Calculated properties

According to MACE-MPA-0 (machine-learned potential), CoRuAl [I4mm] has a mean atomic volume of 12.5 Å³ per atom.
At the HSE06 level, Cd8S6TeSe [Pm] shows a computed band gap Eg of 1.89 eV.
According to HSE06, 87R-SiC [R3m] (+2.4% biaxial strain in the (11-20) plane) has an εzz (z normal to the (11-20) plane) of -0.668 %.
According to WC, Li2MnCl4 [No. 121] (+2.4% biaxial strain in the (001) plane) has a magnetization M of 0.71 Bohr magnetons per atom.
At the Stillinger-Weber (force field) level, Zn8SSe2Te5 [Pmm2] shows a bulk modulus B of 74 GPa.
According to MS1, NbRh2Fe [No. 123] has a magnetization M of 0.84 Bohr magnetons per atom.
At the LAK level, Mg5TaO6 [No. 12] (remark: doubtful: a missing or small moment may come from starting with too little spin, or none) shows a D(E) averaged from about 0.4 eV below to about 0.4 eV above EF of 0.382 states/eV per atom.
At the r²SCAN level, Nb2TaW6 [C2/m] shows an average distance from the Nb site to its 14 nearest neighbors of 2.962 angstrom.